First-principles data

When the gas-phase conversion of In(OH)F2 to In(OH)2F via protonolysis by H2O with release of HF is calculated with ωB97M-V//ωB97X-D3(BJ), the reaction enthalpy at 298 K is 22.5 kJ/mol, the Gibbs energy of reaction at 100 °C and 1 bar is 27.8 kJ/mol, the Gibbs energy of reaction at 200 °C and 1 bar is 29.0 kJ/mol, the Gibbs energy of reaction at 300 °C and 1 bar is 30.1 kJ/mol and the Gibbs energy of reaction at 400 °C and 1 bar is 31.1 kJ/mol.
When the gas-phase protolysis Ru(Me-amd)2(CO)2 + HCl → Ru(Me-amd)Cl(CO)2 + HMe-amd (HMe-amd: N,N'-dimethylacetamidine, Me-amd: N,N'-dimethylacetamidinate) is calculated with PW6B95-D3(BJ)//ωB97X-D3(BJ) (ωB97X-V for some structures) (remark: the same calculation in ωB97M-V missed its lab check on transition metals' reaction enthalpies), the reaction enthalpy at 298 K is 24.6 kJ/mol.
We ran r²SCAN-D4//ωB97X-D3(BJ) on the gas-phase conversion of GeH4 to GeH3PH2 via protonolysis by PH3 with release of H2 and found that its reaction enthalpy at 298 K is -12.2 kJ/mol.
We ran CCSD(T)//ωB97X-D3(BJ) on gas-phase ligand exchange between TaI5 and BCl3 to form TaClI4 and BCl2I (remark: not checked against measurements) and found that its reaction enthalpy at 298 K is 14.7 kJ/mol.
When the gas-phase conversion of B(CH3)3 to BBr(CH3)2 via protonolysis by HBr with release of CH4 is calculated with r²SCAN-D4//ωB97X-D3(BJ), the reaction enthalpy at 298 K is -91.5 kJ/mol.
We ran r²SCAN-D4//ωB97X-D3(BJ) on the gas-phase conversion of Ti(CH3)Cl3 to Ti(OOH)Cl3 via protonolysis by H2O2 with release of CH4 (remark: the same calculation in ωB97M-V missed its lab check on transition metals' reaction enthalpies) and found that its reaction enthalpy at 298 K is -184.0 kJ/mol.
We ran PW6B95-D3(BJ)//ωB97X-D3(BJ) on the gas-phase ligand exchange Mo(CH2CHCH2)Cp(CO)2 + SiH2I2 → MoCpI(CO)2 + SiH2ICH2CHCH2 (remark: not checked against measurements) and found that its reaction enthalpy at 298 K is 66.8 kJ/mol.
When the gas-phase conversion of Hf(OH)2Cl2 to Hf(OH)3Cl via protonolysis by H2O with release of HCl is calculated with CCSD(T)//ωB97X-D3(BJ) (remark: the same calculation in ωB97M-V missed its lab check on transition metals' reaction enthalpies), the reaction enthalpy at 298 K is 28.0 kJ/mol.
When the protonolysis reaction Ga(CH3)3 + (CH3)2NNH2 → Ga(CH3N(CH3)NH)(CH3)2 + CH4 in the gas phase is calculated with CCSD(T)//ωB97X-D3(BJ), the reaction enthalpy at 298 K is -75.3 kJ/mol.
When the gas-phase conversion of Ni(CH3O)Cl to Ni(CH3O)2 via protonolysis by CH3OH with release of HCl is calculated with PW6B95-D3(BJ)//ωB97X-D3(BJ) (remark: the same calculation in ωB97M-V missed its lab check on transition metals' reaction enthalpies), the reaction enthalpy at 298 K is 72.6 kJ/mol.
We ran r²SCAN-D4//ωB97X-D3(BJ) on the gas-phase protolysis TaHCp2(OH)2 + H2O → TaCp2(OH)3 + H2 (remark: the same calculation in ωB97M-V missed its lab check on transition metals' reaction enthalpies) and found that its reaction enthalpy at 298 K is -74.0 kJ/mol.
When the homogeneous gas reaction in which Pt(CH3)2(CO)2 oxidatively adds H2O to afford PtH(CH3)2(OH)(CO)2 is calculated with r²SCAN-D4//ωB97X-D3(BJ) (remark: the same calculation in ωB97M-V missed its lab check on transition metals' reaction enthalpies; the path may end in a higher isomer of the product), the reaction enthalpy at 298 K is 123.9 kJ/mol.
When the gas-phase conversion of SiH2Cl2 to SiH2ClOCH2CH3 via protonolysis by CH3CH2OH with release of HCl is calculated with PW6B95-D3(BJ)//ωB97X-D3(BJ), the reaction enthalpy at 298 K is -14.7 kJ/mol.
We ran ωB97M-V//ωB97X-D3(BJ) on the gas-phase ligand exchange CuI + Al(C2H5)3 → Cu(C2H5) + Al(C2H5)2I (remark: not checked against measurements) and found that its reaction enthalpy at 298 K is 25.5 kJ/mol, its Gibbs energy of reaction at 100 °C and 1 bar is 20.6 kJ/mol, its Gibbs energy of reaction at 200 °C and 1 bar is 18.9 kJ/mol, its Gibbs energy of reaction at 300 °C and 1 bar is 17.2 kJ/mol and its Gibbs energy of reaction at 400 °C and 1 bar is 15.5 kJ/mol.
We ran r²SCAN-D4//ωB97X-D3(BJ) on the gas-phase protolysis SiH(N(CH3)2)3 + PH3 → CH3N(CH3)Si(N(CH3)2)(PH2)N(CH3)CH3 + H2 and found that its reaction enthalpy at 298 K is -14.6 kJ/mol.
We ran CCSD(T)//ωB97X-D3(BJ) on the gas-phase ligand exchange NiCl2 + Al(C2H5)3 → Ni(C2H5)Cl + Al(C2H5)2Cl (remark: not checked against measurements; a large T1 diagnostic) and found that its reaction enthalpy at 298 K is -88.9 kJ/mol.